crystal; case; functional; remark; result
reaction Co(tmeda)* → Co(CH3N(CH2)CH2CH2N(CH3)CH3)* + H* on Al/Co-terminated CoAl(110) precovered with 5.5 AlCl per nm²; 0.91 nm² cell, tmeda: tetramethylethylenediamine; r2SCAN+rVV10//rev-vdW-DF2; "the same calculation in rev-vdW-DF2 missed its lab check on clean surfaces' barriers; the energy of spin polarization is rev-vdW-DF2's; an adsorbed state may be short-lived; the slab's lower magnetic state isn't used"; "forward activation barrier from the adsorbed reactant 0.82 eV; reverse barrier height, Eb,rev, from products at infinite separation on the surface 1.45 eV"
SiBr3Cl* dissociation into SiBr2Cl* + Br* on ScSi(010) (Sc/Si termination, c < a < b setting); -; RPBE//rev-vdW-DF2; "it probably has a faster way to split; the saddle is mainly another motion than the bond's breaking; the top lies below the separated reactants or products"; "forward activation barrier from the adsorbed reactant -0.01 eV; apparent activation barrier, referenced to the gas-phase reactant -2.01 eV"
elementary step SiFI2* → SiI2* + F* at the Si/Ti-terminated (0001) surface of Ti5Si3; -; rev-vdW-DF2; "this method missed its lab check; the program warned about an electronic state; the saddle has no imaginary mode on a rigid slab; the barrier may be too low, as DFT didn't follow the whole path"; forward activation barrier from the adsorbed reactant 0.67 eV
reaction Al(CH3CH(CH2)CH3)2(dmap)* → Al(CH3CH(CH2)CH3)(dmap)* + CH3CH(CH2)CH3* on Al-terminated Ni2Al3(10-11); dmap: 1-dimethylamino-2-propoxide; RPBE//rev-vdW-DF2; -; "forward activation barrier from the adsorbed reactant 0.51 eV; apparent activation barrier, referenced to the gas-phase reactant 0.41 eV"
the reaction Rh(acac)(cod)* → Rh(acac)* + cod* on Rh(211) precovered with 7.9 NH per nm²; 1.78 nm² cell, acac: acetylacetonate, cod: 1,5-cyclooctadiene; r2SCAN+rVV10//rev-vdW-DF2; "the same calculation in rev-vdW-DF2 missed its lab check on clean surfaces' barriers; the surface itself rearranges; the path may rise further; only an estimate, as no saddle converged; the slab's lower magnetic state isn't used"; "forward activation barrier from the adsorbed reactant 1.72 eV; apparent activation barrier, referenced to the gas-phase reactant 0.09 eV"
MoO2I2* → MoOI2* + O* on Mo(110) precovered with 14.3 Al/nm²; cell cross-section 1.12 nm^2; r2SCAN+rVV10//rev-vdW-DF2; "the same calculation in rev-vdW-DF2 missed its lab check on clean surfaces' barriers; it may split as it lands"; forward activation barrier from the adsorbed reactant 0.74 eV
the reaction Ru(Me-amd)2(CO)2* → Ru(Me-amd)(CO)2* + Me-amd* on Ru(0001) precovered with 10.1 H per nm²; 1.59 nm² cell, Me-amd: N,N'-dimethylacetamidinate; r2SCAN+rVV10//rev-vdW-DF2; "the same calculation in rev-vdW-DF2 missed its lab check on clean surfaces' barriers; the search may have missed a lower arrangement of the layer"; "forward activation barrier from the adsorbed reactant 0.46 eV; apparent activation barrier, referenced to the gas-phase reactant -3.93 eV"
transfer of one chlorine atom from SiHCl3* to the surface, leaving SiHCl2*, on CoSi(100) (Co/Si-terminated, 3.4 preadsorbed CO/nm²); cell cross-section 1.17 nm^2; rev-vdW-DF2; "this method missed its lab check on clean surfaces' barriers; an adsorbed state may be short-lived; only an estimate, as no saddle converged"; forward activation barrier from the adsorbed reactant 0.31 eV